Computed values

trigonal cadmium(II) sulfide (CdS) [P3_221]; B3LYP; calculated electronic band gap 2.26 eV [lab value: CdS (hexagonal, P63mc): band gap 2.42 eV]
orthorhombic ordered Ge0.5Si0.5O2 [Cmmm], under 6 GPa pressure; HSE; calculated electronic band gap 5.57 eV
monoclinic strontium dialuminate (SrAl4O7) [C2/c], ε_biax = +2% in the (001) plane, all other strains zero; HSE; calculated electronic band gap 5.23 eV [lab value: SrAl4O7 (C2/c): optical gap 5.11 eV (powder, doped with 15% Dy3+, combustion synthesis, UV absorption)]
trigonal ordered SbSeBr0.25Cl0.75 [P3m1], uniaxially strained by -3.6% along [1-100], zero transverse strain; r2SCAN+D3(BJ); calculated electronic band gap 1.11 eV
orthorhombic Ga3NP2 [C222]; optB86b-vdW; calculated electronic band gap 0.18 eV
tetragonal ordered BeCdS0.5Te1.5 [P-4m2]; WC; calculated electronic band gap 0.85 eV
Ta2ZrSi2C5 [P3m1], on the lattice of Ta2TiSi2C5; HSE; calculated electronic band gap 0.00 eV
rhombohedral ordered Sc0.5Al0.5N [R-3m], under 7.5 GPa pressure; GAM; calculated electronic band gap 0.59 eV